DFT results

| formula | space group | method | minimum energy separation to the next conduction band for states near the CBM [eV] | smallest principal value of the conduction-band effective mass tensor [m_0] | largest principal value of the conduction-band effective mass tensor [m_0] | magnitude of the exchange splitting of the conduction band edge [eV] | energy of the next band above the CBM at the same k-point, relative to the CBM [eV] | minimum VB1–VB2 splitting over states near the VBM [eV] |
|---|---|---|---|---|---|---|---|---|
| Na₂GeSe₃ | P2₁/c | r2SCAN+rVV10 | 0.25 | 0.35 | 0.60 | 0.00 | 0.40 | 0.09 |